Calculated properties

In3S4 (#141), platinum dopant on an indium site (Pt_In) (4-fold site), 1 in 12
functional: r2SCAN meta-GGA
density of states within about 0.4 eV of the Fermi energy: 0.164 states/eV per atom

BaPd2Au (R-3m), (11-20) surface, 4.6 Å film
functional: SCAN+rVV10
work function φ: 3.9 eV